r2SCAN-D4//ωB97X-D3(BJ) gives dissociative electron capture by In(CF3) to form In + CF3⁻ in the gas phase (remark: not checked against measurements) a thermodynamic threshold energy at 0 K of 0.75 eV. PBE0-D3(BJ)//ωB97X-D3(BJ) predicts that the gas-phase dissociative ionization e⁻ + BCl2(SMe) → BCl2 + SMe⁺ + 2 e⁻ (remark: not checked against measurements) has a thermodynamic threshold energy at 0 K of 13.46 eV. r2SCAN-D4//ωB97X-D3(BJ) predicts that the gas-phase dissociative ionization e⁻ + SeHEt → SeH + C2H5⁺ + 2 e⁻ (remark: not checked against measurements) has a thermodynamic threshold energy at 0 K of 10.72 eV. B2GP-PLYP-D3(BJ)//ωB97X-D3(BJ) gives the reaction IrOCl(g) + e⁻ → IrCl⁺(g) + O⁻(g) + e⁻ (remark: not checked against measurements) a thermodynamic threshold energy at 0 K of 13.31 eV. CCSD(T)//ωB97X-D3(BJ) predicts that the gas-phase ion-pair formation e⁻ + Mg(NH2)(OiPr) → Mg(NH2)⁻ + OiPr⁺ (rearranged) + e⁻ (remark: not checked against measurements) has a thermodynamic threshold energy at 0 K of 8.88 eV. r2SCAN-D4//ωB97X-D3(BJ) predicts that the gas-phase dissociative ionization e⁻ + SiMe3(OEt) → SiMe2(OEt) + CH3⁺ + 2 e⁻ (remark: not checked against measurements) has a thermodynamic threshold energy at 0 K of 13.81 eV. ωB97M-V//ωB97X-D3(BJ) predicts that the gas-phase ion-pair formation e⁻ + Se(OH)(OEt) → Se(OEt)⁺ + OH⁻ + e⁻ (remark: not checked against measurements) has a thermodynamic threshold energy at 0 K of 9.69 eV. r2SCAN-D4//ωB97X-D3(BJ) gives the gas-phase ion-pair formation e⁻ + BCl(OEt) → BCl⁻ + OEt⁺ (rearranged) + e⁻ (remark: not checked against measurements) a thermodynamic threshold energy at 0 K of 10.56 eV. r2SCAN-D4//ωB97X-D3(BJ) predicts that the gas-phase dissociative ionization e⁻ + RuCl2Br → RuCl2⁺ + Br + 2 e⁻ (remark: not checked against measurements) has a thermodynamic threshold energy at 0 K of 11.77 eV. ωB97M-V//ωB97X-D3(BJ) gives the gas-phase ion-pair formation e⁻ + AlMe2(CH2SiMe3) → AlMe(CH2SiMe3)⁺ (rearranged) + CH3⁻ + e⁻ (remark: not checked against measurements) a thermodynamic threshold energy at 0 K of 9.11 eV. B2GP-PLYP-D3(BJ)//ωB97X-D3(BJ) gives the gas-phase dissociative electron attachment e⁻ + Mg(OH)2 → Mg(OH)⁻ + OH (remark: not checked against measurements) a thermodynamic threshold energy at 0 K of 3.58 eV. r2SCAN-D4//ωB97X-D3(BJ) gives the gas-phase dissociative ionization e⁻ + AlBr2I → AlBrI⁺ + Br + 2 e⁻ (remark: not checked against measurements) a thermodynamic threshold energy at 0 K of 11.57 eV. B2GP-PLYP-D3(BJ)//ωB97X-D3(BJ) predicts that the gas-phase dissociative ionization e⁻ + GaMe(OEt) → Ga(OEt)⁺ + CH3 + 2 e⁻ (remark: not checked against measurements) has a thermodynamic threshold energy at 0 K of 9.83 eV. ωB97M-V//ωB97X-D3(BJ) predicts that dissociative ionization of gaseous AlI by electron impact to form Al⁺ + I + 2 e⁻ (remark: not checked against measurements) has a thermodynamic threshold energy at 0 K of 9.35 eV. r2SCAN-D4//ωB97X-D3(BJ) predicts that the reaction CdF2(g) + e⁻ → CdF⁺(g) + F⁻(g) + e⁻ (remark: not checked against measurements) has a thermodynamic threshold energy at 0 K of 10.28 eV. CCSD(T)//ωB97X-D3(BJ) predicts that the dissociative (e,2e) reaction of gas-phase ZrOBr2 leading to neutral ZrOBr and the Br⁺ ion (remark: not checked against measurements) has a thermodynamic threshold energy at 0 K of 16.10 eV. ωB97M-V//ωB97X-D3(BJ) predicts that the gas-phase dissociative electron attachment e⁻ + CuCp(SMe2) → Cu(SMe2)⁻ (as loosely held pieces) + Cp (remark: not checked against measurements; a ground state's spin is unsure) has a thermodynamic threshold energy at 0 K of 2.57 eV. ωB97M-V//ωB97X-D3(BJ) gives dissociative ionization of gaseous AlCl(OH) to AlCl⁺ + OH + 2e⁻ by electron impact (remark: not checked against measurements) a thermodynamic threshold energy at 0 K of 12.49 eV. ωB97M-V//ωB97X-D3(BJ) gives the gas-phase dissociative ionization e⁻ + BCl3(SMe2) → BCl3⁺ + Me2S + 2 e⁻ (remark: not checked against measurements) a thermodynamic threshold energy at 0 K of 12.06 eV. PBE0-D3(BJ)//ωB97X-D3(BJ) predicts that the gas-phase ion-pair formation e⁻ + Ir(Me-amd)(C2H4) → Ir(C2H4)⁺ + Me-amd⁻ + e⁻ (Me-amd: N,N'-dimethylacetamidinato) (remark: not checked against measurements) has a thermodynamic threshold energy at 0 K of 9.51 eV. PBE0-D3(BJ)//ωB97X-D3(BJ) gives the dissociative (e,2e) reaction of gas-phase TiCl3(NC4H8) leading to neutral TiCl3 and structurally rearranged NC4H8⁺ (ligand: pyrrolidino) (remark: not checked against measurements) a thermodynamic threshold energy at 0 K of 8.28 eV. r2SCAN-D4//ωB97X-D3(BJ) predicts that the gas-phase ion-pair formation e⁻ + GaBr3(OMe2) → GaBr2(OMe2)⁺ + Br⁻ + e⁻ (remark: not checked against measurements) has a thermodynamic threshold energy at 0 K of 6.97 eV. CCSD(T)//ωB97X-D3(BJ) gives the loss of O⁻ from SeO2Cl on gas-phase electron attachment to leave neutral SeOCl (remark: not checked against measurements) a thermodynamic threshold energy at 0 K of 1.05 eV. r2SCAN-D4//ωB97X-D3(BJ) predicts that the gas-phase dissociative ionization e⁻ + IrH(chd) → Ir(chd) + H⁺ + 2 e⁻ (chd: 1,3-cyclohexadiene) (remark: not checked against measurements) has a thermodynamic threshold energy at 0 K of 17.33 eV.